Computed values

1. a Si dangling bond (backed by three Si) near the interface of HfO2 on Si(001), 0.7 Å into the Si from interface 2, the lower (001) face of Si against HfO2, total charge 0, reaction: Si• + H2O → Si-OH + H: r2SCAN (remark: one path at one site in one model; the bonds that change differ from those named; the released atom ends up bonded, not free; only one step of a longer route, starting from an intermediate; only H's modes are counted; not checked against measurements) ZPE correction to E<sub>a</sub>,fwd with ordinary hydrogen (protium) -0.235 eV, ZPE correction to the forward barrier (D) -0.167 eV, zero-point energy correction to the reverse barrier for hydrogen -0.137 eV, change in reverse barrier height due to zero-point energy, D case -0.097 eV, ΔE<sub>ZPE</sub> (reaction, H) -0.099 eV, ZPE correction to the reaction energy (D) -0.070 eV